Crystal  System  Method  Remark  Reaction threshold energy from thermochemistry at 0 K [eV]
gas-phase dissociative electron attachment e⁻ + Mg(OH)(hfac) → Mg(hfac) + OH⁻  hfac: hexafluoroacetylacetonato  r2SCAN-D4//ωB97X-D3(BJ)  not checked against measurements  3.03
gas-phase dissociative ionization e⁻ + InMe(NHtBu) → InMe⁺ + NHtBu + 2 e⁻  -  CCSD(T)//ωB97X-D3(BJ)  not checked against measurements  8.82
gas-phase ion-pair formation e⁻ + YH(tBu)2 → YH(tBu)⁺ + tBu⁻ + e⁻  -  B2GP-PLYP-D3(BJ)//ωB97X-D3(BJ)  not checked against measurements  8.05
gas-phase ion-pair formation e⁻ + La(SiMe3)Cl2 → LaCl2⁻ + SiMe3⁺ + e⁻  -  PBE0-D3(BJ)//ωB97X-D3(BJ)  not checked against measurements  7.37
gas-phase dissociative electron attachment e⁻ + B(iPr)3 → B(iPr)2⁻ + iPr  -  r2SCAN-D4//ωB97X-D3(BJ)  not checked against measurements  3.59
gas-phase dissociative ionization e⁻ + La(allyl)3 → La(allyl)2 + allyl⁺ + 2 e⁻  -  ωB97M-V//ωB97X-D3(BJ)  not checked against measurements  11.11
electron-impact appearance of py⁺ from gaseous BCl$_3$(py), with neutral BCl$_3$ and 2 e⁻ as co-products  py: pyridine  CCSD(T)//ωB97X-D3(BJ)  not checked against measurements  10.37
gas-phase dissociative electron attachment e⁻ + YEt2(NH2) → YEt2⁻ (rearranged) + NH2  -  B2GP-PLYP-D3(BJ)//ωB97X-D3(BJ)  not checked against measurements  3.45
gas-phase dissociative ionization e⁻ + AlMe3(PMe3) → AlMe3⁺ + PMe3 + 2 e⁻  -  CCSD(T)//ωB97X-D3(BJ)  not checked against measurements  9.89
the gas-phase dissociative electron attachment e⁻ + Cr(CO)5(SMe2) → Cr(CO)4(SMe2)⁻ + CO  -  PBE0-D3(BJ)//ωB97X-D3(BJ)  not checked against measurements  0.26
the gas-phase dissociative electron attachment e⁻ + Ti(SiMe3)(OMe)3 → Ti(SiMe3)(OMe)2 + OCH3⁻  -  B2GP-PLYP-D3(BJ)//ωB97X-D3(BJ)  not checked against measurements  3.17
the gas-phase dissociative ionization e⁻ + Mo(NtBu)2(NMe2) → Mo(NtBu)2 + NMe2⁺ (rearranged) + 2 e⁻  -  PBE0-D3(BJ)//ωB97X-D3(BJ)  not checked against measurements; a ground state's spin is unsure  9.43
gas-phase dissociative electron attachment e⁻ + La(NH2)(NEtMe)2 → La(NH2)(NEtMe) + NEtMe⁻  -  r2SCAN-D4//ωB97X-D3(BJ)  not checked against measurements  2.70
gas-phase dissociative electron attachment e⁻ + Ti(NHMe)(NMe2)3 → Ti(NHMe)(NMe2)2 + NMe2⁻  -  B2GP-PLYP-D3(BJ)//ωB97X-D3(BJ)  not checked against measurements  3.13
gas-phase ion-pair formation e⁻ + Sn(allyl)Me3 → Sn(allyl)Me2⁺ + CH3⁻ + e⁻  -  CCSD(T)//ωB97X-D3(BJ)  not checked against measurements  9.04
gas-phase dissociative electron attachment e⁻ + Hf(NMe2)3(NSi2H6) → Hf(NMe2)2(NSi2H6) + NMe2⁻  -  B2GP-PLYP-D3(BJ)//ωB97X-D3(BJ)  not checked against measurements  3.78
gas-phase dissociative ionization e⁻ + SnMe3(NMe2) → SnMe2(NMe2)⁺ + CH3 + 2 e⁻  -  CCSD(T)//ωB97X-D3(BJ)  not checked against measurements  8.81
the gas-phase dissociative electron attachment e⁻ + Mo(NCMe)2 → Mo(NCMe)⁻ + MeCN  NCMe: acetonitrile  r2SCAN-D4//ωB97X-D3(BJ)  not checked against measurements; a ground state's spin is unsure  1.24
gas-phase dissociative electron attachment e⁻ + BMe3(SMe2) → BMe2(SMe2)⁻ (as loosely held pieces) + CH3  -  CCSD(T)//ωB97X-D3(BJ)  not checked against measurements  2.65
gas-phase dissociative electron attachment e⁻ + TeMe(NEt2) → TeMe + NEt2⁻  -  PBE0-D3(BJ)//ωB97X-D3(BJ)  not checked against measurements  1.01
gas-phase dissociative ionization e⁻ + CoH(cod) → CoH + cod⁺ + 2 e⁻  cod: 1,5-cyclooctadiene  PBE0-D3(BJ)//ωB97X-D3(BJ)  not checked against measurements; a ground state's spin is unsure  10.02
the gas-phase dissociative ionization e⁻ + Mg(SiMe3)Cl → Mg(SiMe3)⁺ + Cl + 2 e⁻  -  ωB97M-V//ωB97X-D3(BJ)  not checked against measurements  10.59
gas-phase dissociative ionization e⁻ + SnMe3(NiPr2) → SnMe3 + NiPr2⁺ (rearranged) + 2 e⁻  -  ωB97M-V//ωB97X-D3(BJ)  not checked against measurements  7.28
gas-phase dissociative electron attachment e⁻ + Zr(OMe)4(NHMe2) → Zr(OMe)3(NHMe2) + OCH3⁻  -  ωB97M-V//ωB97X-D3(BJ)  not checked against measurements  3.37